Mg2ScAg (space group P4/mmm) by r2SCAN meta-GGA => average volume per atom 20.6 Å^3/atom
rhombohedral Ta$_{2}$GaC (space group R3m) by HSE06 hybrid DFT => average volume per atom 14.1 Å^3/atom